{"formula": "wurtzite gallium nitride", "case": "complex of a calcium-on-gallium substitution and a cadmium-on-gallium substitution, charge +1, spin 3/2, about C1 symmetry, nucleus: Cd with 4 N at 2.12 to 2.17 Å, part of the defect, 4.01 Å from the atom with the most spin", "xc": "HSE", "remark": "a state with opposed spins is lower; the ground state is unsure; the isotropic part lacks core polarization", "cadmium-111 principal hyperfine constant smallest in magnitude [MHz]": 243, "intermediate-magnitude principal value of the ¹¹¹Cd hyperfine tensor [MHz]": 264, "largest-magnitude principal value of the ¹¹¹Cd hyperfine tensor [MHz]": 284}